NbWS2Se2 (P3m1) by PBE+D3(BJ) -> density of states within about 0.2 eV of the Fermi energy 0.460 states/eV per atom